DFT results

As in an interstitial position in cubic In2O3 was studied in DFT (r2SCAN), where its d_min(As–O), q = +5 equals 1.85 Å and its d_min(As–O), q = +3 equals 1.82 Å.
layered Sr-doped Pca2₁ ZrO2, Sr on 6.25% of cation sites filling adjacent cation planes ⊥ b in turn, with compensating vacancies on 3.12% of O sites (tetragonal-phase-mediated homogeneous ferroelectric switching, Zr30Sr2O62 supercell, zero external stress) was studied in r²SCAN+rVV10 (remark: not checked against measurements; the tetragonal structure is distorted; the reversed state isn't stable), where its ΔE‡ to reach the t phase equals 37.3 meV per formula unit.
Ni2 cluster adsorbed on clean GaN(10-10) (lowest-energy isomer identified, without surface reaction) was studied in DFT (PBEsol) (remark: the same calculation in r2SCAN+rVV10 missed its lab check), where its cluster binding energy per atom vs. separated adatoms on the surface (positive = bound) equals 0.55 eV, its detachment energy of one atom to an isolated adatom equals 1.10 eV, its E/atom above the bulk metal equals 1.64 eV and its binding energy per atom relative to free atoms (positive = bound) equals 3.82 eV.
the reaction SiF3I* → SiF3* + I* on Si-terminated NiSi2(111) was studied in harmonic transition-state theory on RPBE//rev-vdW-DF2, where its base-10 logarithm of the per-site reverse rate constant in s⁻¹ at 300 °C and unit coverages equals -0.6 and its log10 of the reactive sticking probability at 300 °C equals -11.1.
Pt on Mo's site in free-standing monolayer 2H-MoSe2 was studied in hybrid DFT (HSE06) (remark: such values missed their lab check), where its (+2/+1) defect level above the top of the valence band equals -0.36 eV, its (+2/+1) defect level below the bottom of the conduction band equals 2.34 eV, its ε(+2/+1) vs. vacuum equals -6.08 eV, its (+1/0) defect level above the top of the valence band equals 0.38 eV, its (+1/0) defect level below the bottom of the conduction band equals 1.60 eV and its ε(+1/0) vs. vacuum equals -5.35 eV.
Within r²SCAN+rVV10, a single Pt adatom on Pt(111) at −1.5% biaxial strain (remark: the program warned about an electronic state) is found to have a shortest distance to an Pt atom at the most stable adsorption site of 2.54 Å, an elevation above the unadsorbed surface's outermost atom at the energetically lowest site of 1.92 Å, a q_Bader at the most stable adsorption site of -0.02 e, an absolute Hirshfeld spin moment of the adatom at its most stable site of 0.00 Bohr magnetons and an energy in the hcp hollow less that in the fcc hollow of 0.240 eV.
Within RPBE//rev-vdW-DF2, AlH(N(CH3)3)* dissociation to Al(N(CH3)3)* and H* on the Ru(0001) surface (remark: this method puts whole depositions too far uphill) is found to have a surface reaction energy ΔE, each adsorbate in its own cell of -0.05 eV.
The reaction [C2H3O2]* + Zr(NMe2)4 → NMe2* + [C2H3O2]Zr(NMe2)3* (Zr(NMe2)4 = tetrakis(dimethylamido)zirconium) at a full inhibitor layer of acetic acid (bound by AcOH + OH* → C2H3O2* + H2O; 4.5 per nm²), less one molecule per cell, on hydroxylated monoclinic ZrO2(-111), with 4.5 bridging OH per nm² (1.33 nm² cell, gas at 10 Pa) was studied in transition-state theory on rev-vdW-DF2//r²SCAN+rVV10 (remark: not checked against measurements; from a constrained structure, not a true saddle; the constraint may raise the top; with estimated vibrations), where its decadic logarithm of the rate coefficient in s⁻¹ for reaction out of the adsorbed state at 250 °C equals 0.8.
Within transition-state theory on r²SCAN+rVV10, the reaction Si(nPr)(OMe)3 → C6H15O3Si* + H* (by C-H scission; Si(nPr)(OMe)3 = trimethoxy(propyl)silane) on W(110) (clean surface) (1.13 nm² supercell, gas pressure 10 Pa) (remark: this method missed its lab check on sticking probabilities; the adsorbed molecule has a nearly broken bond; with estimated vibrations) is found to have an E_a(from adsorbed state, 250 °C) in the Arrhenius rate law of 0.43 eV, a lg(A/s⁻¹) for the forward reaction of the adsorbed reactant, T = 250 °C of 13.6 and a decadic logarithm of the rate coefficient in s⁻¹ for reaction out of the adsorbed state at 250 °C of 9.4.
The Sn–C complex (Sn_Si–C_i) in diamond cubic Si (charge +1, spin 1/2, about Cs symmetry, nucleus: Si with 4 Si at 2.33 to 2.36 Å, 3.39 Å from the atom with the most spin, mean of 2 alike) was studied in PBEsol on HSE06 geometries (remark: sensitive to the k-mesh), where its atomic spin population (Voronoi partitioning) equals 0.025 electrons.
Within RPBE//rev-vdW-DF2, the reaction CHNH2* → NH2* + CH* on Ni(111) is found to have an E_a from the adsorbed reactant of 0.85 eV.
Within PBEsol ΔSCF on HSE06 geometries, an O atom (bonded to 1 Ga at 1.83 Å, 1 Zn at 2.03 Å and 1 In at 2.15 Å; 2.7 Å from the defect's centre; 3.9 Å into the amorphous InGaZnO4 from the interface) at an O vacancy with added H (charge +3; 1.8 Å into the amorphous InGaZnO4 from the interface) in a stack of SiO2 on InGaZnO4 (both amorphous) (remark: atoms' shifts narrowly missed their lab check; one small model of the interface; includes a wider rearrangement of the stack; atoms move off their sites; the passivant doesn't stay bonded at the defect) is found to have a core-level shift (CLS) of O 1s from its mean binding energy inside the pristine (defect-free) amorphous InGaZnO4 of 0.39 eV, an O 1s initial-state shift with respect to the average binding energy in the interior of the amorphous InGaZnO4 without the defect of 0.43 eV and a total minus initial-state O 1s BE shift, both measured from the mean line inside the amorphous InGaZnO4 with the defect absent of -0.04 eV.
Within rev-vdW-DF2, the reaction Co(CH2CHCH)(CO)3* → Co(CO)3* + CH2CHCH* on Co(0001) (remark: this method puts whole depositions too far uphill; a ligand is bound by another atom than usual) is found to have a surface reaction energy ΔE, each adsorbate in its own cell of -0.14 eV.
amorphous SiOCN with 11% H and one added Mo atom (cell average, taking the minimum-energy configuration from each cell) was studied in DFT (r2SCAN) (remark: not checked against measurements; the glass is a bond-switching model), where its (+2/+1) defect level above the top of the valence band equals 0.98 eV and its (+1/0) defect level above the top of the valence band equals 2.06 eV.
the gas-phase dissociative electron attachment e⁻ + Ru(cod)(CO) → Ru(CO)⁻ + cod (cod: 1,5-cyclooctadiene) was studied in r²SCAN-D4//ωB97X-D3(BJ) (remark: not checked against measurements), where its thermochemical threshold at 0 K equals 1.72 eV.
Within optB88-vdW//r²SCAN+rVV10, the reaction Hf(NEtMe)4 → Hf(NEtMe)3* + NEtMe* (Hf(NEtMe)4 = tetrakis(ethylmethylamido)hafnium) on clean, unfunctionalized surface of amorphous Al2O3 (simulation cell cross-section 1.11 nm²) (remark: r2SCAN+rVV10 missed its lab check on barriers; an unconfirmed saddle; crowded by its periodic images; includes a rearrangement of the surface; one patch of a glass that a learned potential made) is found to have an E_a from the adsorbed state of 1.12 eV.
An O atom (bonded to 1 In and 2 Ga at 1.84 to 2.09 Å) in low-density a-InGaZnO4 model with ρ = 4.75 g·cm⁻³ (sample 7, generated by quenching, no defect introduced) was studied in DFT (r2SCAN) (remark: such values missed their lab check; a learned potential made the glass), where its C_Q(¹⁷O) equals 4.35 MHz and its asymmetry parameter η of the electric field gradient tensor equals 0.13.
Within hybrid DFT (HSE06), Cr in an interstitial position in monoclinic HfO2 is found to have a d_min(Cr–O), q = +4 of 1.79 Å, a d_min(Cr–O), q = +3 of 1.90 Å, a d_min(Cr–O), q = +2 of 1.93 Å, a d_min(Cr–O), q = +1 of 1.97 Å, a d_min(Cr–O), q = 0 of 2.00 Å and a d_min(Cr–O), q = -1 of 2.02 Å.
An O atom (bonded to 2 In and 2 Ga; 3.05 Å from the defect) at interstitial H (charge +1; as a hydroxyl; nearest metals Ga at 2.5 Å, Ga at 2.5 Å, Ga at 2.7 Å, Ga at 3.3 Å and Ga at 3.5 Å) in indium gallium oxide (amorphous, 1 In per 2 Ga) was studied in HSE06 on r²SCAN geometries (remark: such values missed their lab check; a learned potential made the glass), where its C_Q(¹⁷O) equals -2.90 MHz.
An O atom (bonded to 3 Ga; 2.98 Å from the defect) at an O vacancy (charge 0; the missing O was bonded to 3 Ga; nearest metals Ga at 1.5 Å, Ga at 1.8 Å, Ga at 2.1 Å, Ga at 3.2 Å and Ga at 3.5 Å) in indium gallium oxide (amorphous, 1 In per 5 Ga) was studied in HSE06 on r²SCAN geometries (remark: such values missed their lab check; a learned potential made the glass), where its C_Q(¹⁷O) equals 7.27 MHz.
interstitial Cl in amorphous In-Ga-Zn oxide (In:Ga:Zn = 4:2:3) (charge -1, as a chloride ion, with Cl bonded to Zn at 2.39 Å, Zn at 2.44 Å, Zn at 2.54 Å) was studied in DFT (r2SCAN) (remark: a learned potential made the glass), where its ω_max of the defect (harmonic, host fixed) equals 266 1/cm and its Bader charge q_Bader of that Cl equals -0.68 e.
Within r²SCAN+rVV10, layered hexagonal (held flat) AlN with La on 16.7% of the cation sites (clamped to the wurtzite phase's (0001) plane at -1% biaxial strain, one quasi-random Al40La8N48 cell) (remark: not checked against measurements) is found to have a lattice parameter a of 3.213 Å and a lattice constant c of 5.333 Å.
N on O's site in amorphous In-Ga-Zn oxide (In:Ga:Zn = 2:1:2) (at an O site originally bonded to Zn at 1.93 Å, Zn at 1.93 Å, In at 2.16 Å, In at 2.22 Å, Fermi level at the conduction band minimum, against ½N2 and ½O2) was studied in HSE06 (relaxed in HSE06) (remark: a learned potential made the glass; not checked against measurements, and a related check on crystals missed; one site in one model), where its formation energy at charge +1 equals 5.87 eV, its formation energy at charge 0 equals 4.97 eV and its formation energy at charge -1 equals 3.93 eV.
Within PBEsol + Boltzmann transport with a constant mean free path, monoclinic LaPt2Ge2 in P2_1/c (crystal structure from r²SCAN, cell edges b, c, a in order of increasing length) (remark: the same calculation in r2SCAN missed its lab check; so anisotropic that a polycrystal's value can lie far from the mean) is found to have an ordinary Hall effect (OHE) coefficient averaged over orientations at 295 K (weak field, negative for electrons) of 0.851 ×10⁻¹⁰ m³/C.
gaseous SiMe2(NEtMe) (name: (ethylmethylamido)dimethylsilicon) was studied in B2GP-PLYP-D3(BJ)//ωB97X-D3(BJ) (remark: not checked against measurements), where its VIE equals 6.29 eV, its adiabatic IP equals 5.31 eV, its vertical EA equals 0.13 eV, its adiabatic EA equals 0.76 eV and its vertical detachment energy of the anion equals 1.52 eV.
Within LAK, orthorhombic YVB4 in Pbam (r²SCAN meta-GGA geometry, axes labelled b, a, c from longest to shortest) is found to have an areal ballistic conductance for transport normal to the (111) plane of 0.196 ×10¹⁵ S/m².
Within DFT (r2SCAN), a Zn atom (neighbours O at 1.93, 2.00, 2.15 and 2.17 Å; H at 1.73 Å; nearest metal Ga at 2.74 Å; 1.73 Å from the defect) at an O vacancy holding one H (charge 0; as H on metal; the missing O was bonded to 2 Ga and 1 Zn; nearest metals Ga at 1.8 Å, Zn at 2.0 Å, Ga at 2.4 Å, Zn at 2.5 Å and Zn at 3.1 Å) in a-InGaZnO (In:Ga:Zn = 1:3:6) (remark: not checked against measurements; a learned potential made the glass; it may ionize in a larger cell; the isotropic part lacks core polarization; this form is never the stable one in HSE06) is found to have an isotropic ⁶⁷Zn hyperfine coupling constant of 73.5 MHz, a zinc-67 principal hyperfine parameter A of smallest magnitude of 69.0 MHz, an intermediate-magnitude principal value of the ⁶⁷Zn hyperfine tensor of 69.4 MHz and a largest-magnitude principal value of the ⁶⁷Zn hyperfine tensor of 82.1 MHz.
Within DFT (PBEsol), a single Ti vacancy at the mixed Si/Ti-terminated TiSi(101) surface (FeB type) (ideal bulk truncation, energetically most favorable termination) (remark: the same calculation in r2SCAN missed its lab check on pure metals' adatoms; a lower path may exist) is found to have a barrier height for migration along the [010] direction of 1.90 eV and a diffusion activation energy Q = E_f + E_m along [010], stoichiometric crystal at 300 °C of 2.94 eV.
Within rev-vdW-DF2, the reaction Ir(MeCp)(chd)* → Ir(cyclo[CH2CHCHCHCHCH])(MeCp)* + H* on Ir(111) precovered with 1.2 (MeCp) per nm² (1.61 nm² cell, chd: 1,3-cyclohexadiene) is found to have a C–H distance in the transition state, breaking bond of 1.54 Å, a modulus of the imaginary harmonic frequency of the transition structure on a rigid slab of 794 1/cm, a net charge on the adsorbate at the saddle point (Bader partitioning) of 0.07 e and a ZPE correction to the forward barrier of -0.15 eV.
Within binary-encounter-Bethe (BEB) theory on Hartree-Fock orbitals with an ωB97M-V threshold, gaseous MoO(OEt) (name: ethoxooxomolybdenum) (remark: not checked against measurements; Hartree-Fock's electronic state may differ from DFT's) is found to have a total electron-impact ionization cross section at 50 eV of 11.3 Å², a total electron-impact ionization cross section at 70 eV of 12.2 Å², a total electron-impact ionization cross section at 100 eV of 12.2 Å², a total electron-impact ionization cross section at 200 eV of 10.1 Å², a total electron-impact ionization cross section at 500 eV of 6.17 Å² and a total electron-impact ionization cross section at 1000 eV of 3.80 Å².
Within PBEsol (partly with r²SCAN force constants) + T-matrix and Boltzmann transport, La on Si's site in β-Si3N4 in P63/m (charge -1, La relaxed off the site, like an interstitial beside a vacancy, no free-carrier scattering, 1e20 defects/cm³, averaged over directions) (remark: the same calculation in r2SCAN missed its lab check on dopants that give free carriers; this method makes the pure crystal's conductivity far too high) is found to have a lattice thermal conductivity at room temperature with defect scattering from the mass difference only of 66.7 W m⁻¹ K⁻¹.
Within r²SCAN with HSE06 band edges, S on a lattice site in diamond-cubic Ge in Fd-3m (remark: an unsure finite-size correction; spin-orbit coupling matters here, and is left out; a charge may not be stable; this method missed its lab check) is found to have a (+2/+1) defect level above the top of the valence band of 0.08 eV and a (+2/+1) defect level below the bottom of the conduction band of 0.68 eV. In experiments on Ge (Fd-3m), the defect level below the conduction band is 280 meV (for S, double donor, neutral state D0 (0/+), substitutional) and the defect level below the conduction band is 590 meV (for S, substitutional double donor, singly ionised state D+ (+/++)).